C₆F₄S₄ (P2₁/c) | r²SCAN+D3(BJ) | average F-site bond length (first coordination sphere): 1.328 angstrom